Calculated properties

| formula | symmetry | functional | bulk modulus K [GPa] | experiment |
|---|---|---|---|---|
| LuCu2InO4 | No. 164 | DFT-PBE | 120 | - |
| PbMgSSe | No. 123 | SevenNet-l3i5 (machine-learned potential) | 58 | - |
| BC8 C | - | DFT-PBEsol | 409 | C (diamond, Fd-3m): bulk modulus = 442 GPa |
| InAuPdSn | No. 156 | PET-MAD-S 1.6 (machine-learned potential) | 89 | - |
| Cu | Fm-3m | DFT (LDA) | 191 | bulk modulus = 140 GPa (cold-drawn) |
| ZnAl7 | No. 123 | DFT-PBEsol | 82 | - |
| rock-salt GeC | Fm-3m | DFT-PBE | 152 | - |
| hexagonal InN | - | revPBE+D3(BJ) | 127 | bulk modulus = 126 GPa (wurtzite) |